{"formula": "BaTiS3", "sg": "Pm-3m", "xc": "HSE06 hybrid DFT", "ΔEf [eV per atom]": -1.8}